Cu (space group Fm-3m), N-N pair (interstitial N), 108-site supercell, 4.37 Å apart, sharing no host neighbours, each N beside 6 Cu | r2SCAN meta-GGA | relaxation volume difference ΔΩ_rel (pair minus sum of isolated defects) -0.2 Å^3 | largest displacement among the host lattice atoms 0.14 Å | Bader charge on N -1.20 e | shortest nitrogen-copper distance 1.91 Å
NH3 adsorbed on Co(0001) | r2SCAN+rVV10//rev-vdW-DF2 (remark: the same calculation in rev-vdW-DF2 missed its lab check on binding energies) | Gibbs free energy change on adsorption (harmonic) at 200 °C and 10 Pa 0.16 eV | Gibbs free energy change on adsorption (harmonic) at 300 °C and 10 Pa 0.38 eV | Gibbs free energy change on adsorption (harmonic) at 400 °C and 10 Pa 0.60 eV
SiFI3* → SiFI2* + I* on Ru/Si-terminated RuSi(110) with the CsCl structure | rev-vdW-DF2 (remark: the saddle is mainly another motion than the bond's breaking) | r(Si···I) of the scissile bond in the transition structure 2.56 Å | magnitude of the imaginary vibrational wavenumber at the saddle point, slab kept rigid 25 cm^-1 | net Bader charge of the adsorbate at the transition state 0.04 e | change in forward activation energy on including zero-point energy -0.01 eV
amorphous Al2O3, reaction Al-O + HCl → Al-Cl + H-O of one molecule with one Al-O bond, at one 1.83 Å bond picked as typical, with the attacked Al bonded to 5 O, and the leaving O to 3 Al at angles of 98° and 107° to the bond | PBE0-D3(BJ) on r2SCAN+rVV10 geometries (remark: a learned potential made the glass) | calculated HOMO–LUMO gap at Γ of the initial molecule-free cell 6.29 eV
Hf(OEt)4 adsorbed on amorphous SiO2 with 4.1 OH per nm², coverage 0.34 per nm², reacted: split into HfC6H15O3 (on O) and C2H5O (on Si), 1 Hf-O bond opened | rev-vdW-DF2//r2SCAN+rVV10 (remark: the same calculation in r2SCAN+rVV10 missed its lab check; one small patch, and a learned potential made the glass; counts from the monomer, though the vapour can be largely dimers; the surface is metastable, as it has a lower form; other products may be lower) | energy of reactive adsorption from the gas phase, negative for exothermic adsorption -1.68 eV
Ru(0001) + 4.0 F nm⁻² (terrace), etch step *RuO + *F → RuOF(g) (the Ru is an adatom, and takes F from the terrace), A = 1.01 nm² per surface cell | r2SCAN+rVV10 (remark: not checked against measurements; a structure isn't fully relaxed; the open-shell product is less sure) | E_des of the gaseous product 4.63 eV | ΔE_des of the volatile product from its most stable adsorbed configuration located 5.20 eV
β-Si3N4(0001) with 6.0 F and 6.0 NH per nm², recoil ejection of N from the surface, N sitting 1.13 Å below the top atom, 3-fold coordinated to substrate Si, kicked straight out along the normal, lateral cell area 1.50 nm², 0 K | r2SCAN meta-GGA | mean length of its N-Si bonds to the surface (before the kick) 1.71 Å | Bader partial charge on the recoil nitrogen atom before it is kicked -2.30 e | average net atomic charge (Bader) per Si atom bonded to it before the recoil is applied 3.13 e
polar orthorhombic (Pca21) Hf0.5Zr0.5O2, εxx = εyy = -3% referred to the polar phase's (001) plane, this phase's own lowest-energy orientation, one SQS realization, Hf16Zr16O64 | r2SCAN+rVV10 | cell volume per cation 33.02 Å^3 | in-plane film stress, averaged over the two in-plane directions (tensile > 0) -4.9 GPa
monoclinic zirconia, S–vacancy pair moving on the O sublattice, path: the lowest for long-range travel within one plane, charge +2 | DFT (PBEsol) (remark: a rival form or path lies close; not checked against measurements) | lowest principal value of the elastic dipole difference, saddle point minus orientation-averaged ground state (positive = expansive) -1.8 eV | ΔP2 (ΔP1 ≤ ΔP2 ≤ ΔP3), principal values of the saddle-point elastic dipole minus the orientation-averaged ground-state dipole, positive = expansive 3.7 eV | ΔP_max, largest principal elastic dipole of the transition state after subtracting the orientation-averaged ground-state dipole (positive for dilatation of the crystal) 11.4 eV
nickel monosilicide (space group No. 62), Pt-on-Ni substitution (Pt_Ni) | r2SCAN meta-GGA (remark: not checked against measurements) | solution energy of Pt relative to bulk Pt and bulk Ni -0.30 eV
monoclinic hafnium oxide, H–F complex (H_i–F_i), charge +1, spin 1/2, about C1 symmetry, nucleus: H with 1 O at 0.97 Å and 1 Hf at 2.41 Å, part of the defect, 4.39 Å from the atom with the most spin | HSE06 hybrid DFT | ¹H A-tensor principal component of least magnitude -0.61 MHz | middle principal ¹H HFC value by magnitude -0.77 MHz | largest-magnitude principal value of the ¹H hyperfine tensor 1.80 MHz
elementary step CH3NH2* + * → CH3* + NH2* on Al-terminated RuAl(100) | RPBE//rev-vdW-DF2 (remark: not checked against measurements; the program warned about an electronic state) | reaction energy E_rxn, non-interacting separate adsorbates -0.96 eV
amorphous 2:1:1 indium-gallium-zinc oxide, O atom (bonded to 2 In and 2 Zn; 2.44 Å from the defect) at an O vacancy (charge +2; the missing O was bonded to 2 In, 1 Ga and 1 Zn; nearest metals Zn at 2.2 Å, Ga at 2.4 Å, In at 2.4 Å, In at 2.6 Å and Zn at 3.5 Å) | r2SCAN meta-GGA (remark: such values missed their lab check; a learned potential made the glass) | C_Q(¹⁷O) 2.26 MHz | EFG tensor asymmetry 0.73
zirconium (space group No. 194), diffusion of interstitial N, along the fastest axis, almost isotropic, N2 pressure of 1 bar, dilute-solution approximation, compound formation neglected | r2SCAN+rVV10 + harmonic transition-state theory on rescaled r2SCAN geometries and vibrations (remark: the same calculation in r2SCAN missed its lab check on diffusivities; beyond the dilute limit, so only a formal value) | log₁₀ of the permeability Φ (atoms m⁻¹ s⁻¹) at 100 °C 42.4 | log₁₀ of the permeability Φ (atoms m⁻¹ s⁻¹) at 400 °C 31.7 | log₁₀ of the permeability Φ (atoms m⁻¹ s⁻¹) at 800 °C 26.7
platinum (space group No. 225), substitutional Al on the Pt site at the (111) intrinsic stacking fault | r2SCAN meta-GGA (remark: not checked against measurements) | segregation energy at the site closest to the fault plane (negative = bound) 0.023 eV | E_seg at the most stable site near the fault, negative for binding -0.034 eV
H-phase Ti2AlC, single-crystalline, specularity parameter p = 0, average over crystal orientations | RPBE + a Boltzmann size-effect model (remark: not checked against measurements; its bulk resistivity comes from a calculation that missed its lab check) | ρ_film (5 nm, 295 K) 46.3 μΩ·cm | ρ_film (10 nm, 295 K) 32.8 μΩ·cm | ρ_film (20 nm, 295 K) 25.4 μΩ·cm | ρ_film (50 nm, 295 K) 21.0 μΩ·cm
zinc oxide, Mo-on-Zn substitution (Mo_Zn), N_defect = 1e20 cm^-3, charge state +4, free-carrier scattering omitted | HSE06 (partly with r2SCAN force constants) + T-matrix and Boltzmann transport (remark: the same calculation in r2SCAN missed its lab check on dopants that give free carriers; the defect's scattering is probably a little low; the change in the bonds probably reaches beyond the atoms calculated; rough, as an atom is too loosely held to be harmonic) | average defect scattering rate of 1.5 THz phonons from the force-constant difference alone 140 ns⁻¹ | average defect scattering rate of 2 THz phonons from the force-constant difference alone 200 ns⁻¹ | average defect scattering rate of 3 THz phonons from the force-constant difference alone 150 ns⁻¹ | average defect scattering rate of 4 THz phonons from the force-constant difference alone 140 ns⁻¹
gaseous BH3, name: borane | r2SCAN-D4//ωB97X-D3(BJ) (remark: this method's mean absolute error is over its lab check's limit) | vertical IP 12.94 eV
exchange reaction HF + [BF(OH)3]⁻ ⇌ H2O + [BF2(OH)2]⁻ in aq. solution | r2SCAN-D4/SMD//B3LYP-D4 with 12 explicit outer waters (remark: not checked against measurements, and ωB97M-V/SMD's mean absolute error on binding constants is 1.8 log units) | log Keq at 25 °C 3.4
amorphous 5:1:6 indium-gallium-zinc oxide, In atom (bonded to 6 O; 3.70 Å from the defect) at an O vacancy (charge +2; the missing O was bonded to 2 In and 2 Zn; nearest metals Zn at 1.9 Å, In at 2.2 Å, In at 2.3 Å, Zn at 2.6 Å and Ga at 3.2 Å) | HSE06 on r2SCAN geometries (remark: such values missed their lab check, which had only other elements; a learned potential made the glass) | ¹¹⁵In nuclear quadrupole coupling constant (C_Q) -143 MHz
magnesium-doped wurtzite ZnO (66.7% of cation sites), (0001) film, in-plane biaxial strain +1%, a single quasi-random Mg32Zn16O48 configuration, best (lowest) unconstrained path found for reversing P in 48 f.u. | r2SCAN+rVV10 | V/N_cation at the transition state 23.61 Å^3 | c/a (TS) 1.532 | calculated Eg (at the transition state) 2.88 eV
amorphous Ga-Zn-O with Ga:Zn = 1:5, Zn atom (bonded to 4 O at 1.91 to 2.02 Å) (the 3rd highest in coupling of 3 such), quenched sample no. 1, free of defects | HSE06 on r2SCAN geometries (remark: such values missed their lab check; a learned potential made the glass) | ⁶⁷Zn C_Q -20.7 MHz
copper dialuminide (space group No. 140), diffusion of interstitial F, F in 2-fold Al coordination at the rate-determining saddle point for three-dimensional diffusion | r2SCAN meta-GGA | Bader charge on F -1.04 e | Bader atomic volume of fluorine 10.8 Å^3
gas-phase dissociation ZnEt2(thf) → ZnEt2 + THF, thf: tetrahydrofuran | ωB97M-V//ωB97X-D3(BJ) (remark: not checked against measurements) | D_0 0.35 eV
V–Ga pair (neutral atoms, isolated), lowest electronic state found, unrestricted calculation | scalar-relativistic MP2 (remark: unlike r2SCAN's) | net number of unpaired electrons at 0.35 Å 0.00 | net number of unpaired electrons at 1 Å 0.00 | net number of unpaired electrons at 1.1 Å 0.00 | net number of unpaired electrons at 1.2 Å 0.00 | net number of unpaired electrons at 1.3 Å 0.00 | net number of unpaired electrons at 1.4 Å 0.00
amorphous InGaZnO4 containing an O_i defect, site hosting a peroxide (O₂²⁻) unit at defect charge 0, one O lying 1.95 and 2.16 Å from two Ga, the other 1.99 Å from Zn and 2.03 Å from Ga, electron chemical potential at the CBM, ½O2 reference state | HSE06 hybrid DFT (remark: a learned potential made the glass; not checked against measurements, and a related check on crystals missed; one site in one model; includes a lasting rearrangement of the glass) | formation energy in charge state -2 -0.61 eV
La,Gd-codoped m-ZrO2 (P21/c), 6.25% La and 6.25% Gd per cation site, compensating V_O on 3.12% of O sites, unstressed, disorder represented by a single Zr28La2Gd2O62 quasirandom cell | DFT (PBEsol) (remark: not checked against measurements; the polar phase is strongly distorted) | energy relative to the polar o-phase (Pca2_1) -14.3 meV per formula unit
gaseous Nb(NtBu)(OH)3, name: (tert-butylimido)trihydroxoniobium | PBE0-D3(BJ)//ωB97X-D3(BJ) (remark: not checked against measurements) | vertical IP 9.08 eV | first adiabatic ionization energy 8.16 eV | adiabatic electron affinity -0.05 eV | first VDE of the corresponding monoanion 1.09 eV
Pb2ZrTiO6 (space group R3m), W on Ti's site, with the pure elements as reservoirs | rev-vdW-DF2 with HSE06 band edges (remark: not checked against measurements) | formation energy with the Fermi level at midgap 2.11 eV | energetically most favorable charge state, Fermi level halfway between VBM and CBM 2 e
gaseous IrCl, name: iridium monochloride | ωB97M-V//ωB97X-D3(BJ) (remark: not checked against measurements; not a one-electron transition, so may not be a spectrum's first strong band) | vertical IP 9.13 eV
free-standing Hf0.5Zr0.5O2 slab (parent phase: polar orthorhombic Pca21, orientation: (010), cation layers: 4), polar axis c, Hf and Zr in alternate planes, in-plane lattice relaxed, with areas as cut, bare | HSE06 on r2SCAN+rVV10 geometries (remark: this method missed its lab check; the k-mesh can miss a band edge) | depth of the bulk valence band maximum below the average of the two surface vacuum levels 8.64 eV
aluminum arsenide, Mo-on-Al substitution (Mo_Al), 1 × 10^20 defects per cm^3, each with charge +1 and 2 unpaired electrons, no phonon scattering by free carriers | HSE06 (partly with r2SCAN force constants) + T-matrix and Boltzmann transport (remark: the same calculation in r2SCAN missed its lab check on dopants that give free carriers; leaves out scattering by the defect's spin or reorientation) | lattice thermal conductivity at 300 K with defect scattering from the mass difference only 48.9 W m⁻¹ K⁻¹